DFT results

formula; symmetry; functional; electronic density of states near the Fermi level (within about 0.4 eV) [states/eV per atom]
ScCa₃NSb₂; Immm, orthorhombic; GGA-PBEsol; 0.073